First-principles data

NdIrP in I4_1md; the free ion's multiplets; effective magnetic moment of the free f ion at room temperature: 3.7 Bohr magnetons
SmAg5Sb2 in P4/nmm; the free ion's multiplets; effective magnetic moment of the free f ion at room temperature: 1.6 Bohr magnetons
CePt5Al2 in I4/mmm; the free ion's multiplets; effective magnetic moment of the free f ion at room temperature: 2.6 Bohr magnetons
U2W3Si4 in P21/c; the free ion's multiplets; effective magnetic moment of the free f ion at room temperature: 3.7 Bohr magnetons
YbNi4P2 in P4_2/mnm; the free ion's multiplets; effective magnetic moment of the free f ion at room temperature: 4.5 Bohr magnetons
Tm2Ir3Cu in R-3m; the free ion's multiplets; effective magnetic moment of the free f ion at room temperature: 7.6 Bohr magnetons
SmAgAs2 in Pnma; the free ion's multiplets; effective magnetic moment of the free f ion at room temperature: 1.6 Bohr magnetons
EuPdAs in P6_3/mmc; the free ion's multiplets; effective magnetic moment of the free f ion at room temperature: 7.9 Bohr magnetons